Crystal & Symmetry & System & Theory & Remark & Result \\
\hline
monoclinic HfO$_{2}$ & - & Ta in an interstitial position, spin-polarized, total moment 0 μB at charge state +3 and 1 μB at charge state +2 & r2SCAN & the spin is unsure; a lower electronic state was found; such values missed their lab check & reorganization energy in charge state +3, from the optimized geometry of charge state +2 0.87 eV; Huang–Rhys factor for lattice relaxation after the charge-state change +2 → +3, evaluated in charge state +3 25; effective phonon energy at charge +3, +3/+2 configuration coordinate 27 meV; reorganization energy in charge state +2, from the optimized geometry of charge state +3 0.90 eV; Huang–Rhys factor for lattice relaxation after the charge-state change +3 → +2, evaluated in charge state +2 26; effective phonon energy at charge +2, +3/+2 configuration coordinate 28 meV \\
the Σ27 (552)[1-10] symmetric tilt grain boundary in CsCl-type RuAl & - & - & r2SCAN & - & shortest Al–Al interatomic distance 2.52 Å; minimum Al–Ru separation 2.32 Å; shortest Ru–Ru interatomic distance 2.44 Å \\
SiO$_{2}$(101) (α-cristobalite, OSiMe3: 2.4 nm⁻², OH: 2.4 nm⁻²) & - & F atom (in F2N; bonded to N; one of 2 alike) of reacted NF3 (split into CH3F2N (with CH3 from the slab, with no bond to the surface) and F (on Si)), coverage = 0.61/nm2 & HSE06 ΔSCF on r2SCAN+rVV10 geometries & not checked against measurements; one of several forms of this termination; other products may be lower & ΔE$_{B}$(F 1s) relative to N-bonded F in NF$_{3}$ gas -3.26 eV \\
bare Ru(0001) & - & reaction Ta(NMe2)5 → C10H29N5Ta* + H* (by C-H scission; Ta(NMe2)5 = pentakis(dimethylamido)tantalum) at a full inhibitor layer of acetic acid (bound by AcOH → C2H3O2* + ½ H2; 7.6 per nm²), 1.57 nm² cell, gas at 10 Pa & transition-state theory on r2SCAN+rVV10 & not checked against measurements; from a constrained structure, not a true saddle; the final products' energy is unknown; the inhibitors move aside, over an unknown barrier; with estimated vibrations & common logarithm of the net per-site reaction rate in s⁻¹ at 150 °C, competition from other reactions ignored -53.4; common logarithm of the net per-site reaction rate in s⁻¹ at 250 °C, competition from other reactions ignored -44.4; common logarithm of the net per-site reaction rate in s⁻¹ at 350 °C, competition from other reactions ignored -38.3 \\
polar orthorhombic (Pca21) HfO2 with Pr on 12.5% of the cation sites and compensating vacancies on 3.12% of the O sites & - & stress-free, one quasi-random Hf28Pr4O62 cell, single domain, axis 1 the long one and 3 along the polarization as counted from fluorite & r2SCAN & not checked against measurements; the polar phase is strongly distorted & second-order elastic constant C44 75 GPa; second-order elastic constant C55 60 GPa; second-order elastic constant C66 83 GPa \\
atomic N adsorbed on Mo(110) & - & - & RPBE//rev-vdW-DF2 & the same calculation in rev-vdW-DF2 missed its lab check & ΔE$_{form}$ (ref. NH$_{3}$(g) and H$_{2}$(g)) -0.59 eV \\
Pca2₁ ZrO$_{2}$ with Ga on 3.12% and Nb on 3.12% of the cation sites & - & fully relaxed, one Zr$_{30}$GaNbO$_{64}$ SQS, uniform switching through the tetragonal P4_2/nmc structure & LDA & not checked against measurements & energy barrier to polarisation reversal, ΔE$_{b}$ 27.3 meV per formula unit; reaction energy of polarization switching, E$_{final}$ − E$_{initial}$, without dopant rearrangement 0.2 meV per formula unit; spontaneous polarisation along c, taken as half the switched charge 54.6 μC/cm2 \\
β-Si3N4(0001) with 6.0 NH2 and 6.0 NH per nm² & - & band of the scissor of NH2 bonded to Si (3 modes per cell) at the reacting site after the step N-H* + Hf(NMe2)4 → N-Hf(NMe2)3* + HNMe2, 1.5 nm² cell & r2SCAN+rVV10 & not checked against measurements; the product may have lower forms & infrared intensity I$_{⊥}$ (per cell, field perpendicular to the surface plane) 63 km/mol \\
monoclinic (P21/c) HfO2 with Sc on 9.38% of the cation sites and P on 9.38% of the cation sites & - & stress-free, one quasi-random Hf26Sc3P3O64 cell & HSE06 & not checked against measurements & ε$_{∞}$ (mean) 4.10 \\
gaseous BH3(CO) & - & name: carbonyltrihydridoboron & ωB97X-D3(BJ) & - & ZPE correction 1.008 eV; lowest harmonic frequency 306 cm^-1; highest harmonic frequency ω$_{max}$ 2566 cm^-1 \\
isolated neutral P–Mn diatomic system & - & lowest electronic state found, unrestricted calculation & scalar-relativistic MP2 & unlike r2SCAN's & net number of unpaired electrons at 1.1 Å 0.00; net number of unpaired electrons at 1.3 Å 0.00; net number of unpaired electrons at 1.4 Å 0.00; net number of unpaired electrons at 1.5 Å 2; net number of unpaired electrons at 1.6 Å 2 \\
hexagonal Zr$_{5}$Sb$_{3}$Se & No. 193 & r2SCAN-relaxed structure & PBEsol + Boltzmann transport with a constant mean free path & the same calculation in r2SCAN missed its lab check & ordinary R$_{H}$ (B ∥ a, B → 0, 295 K) 0.611 ×10⁻¹⁰ m³/C; 295 K low-field ordinary Hall coefficient (B along c, electrons negative, holes positive) 7.97 ×10⁻¹⁰ m³/C; ordinary R$_{H}$ at 295 K (low-field limit, directional average, negative if electron-like) 3.07 ×10⁻¹⁰ m³/C \\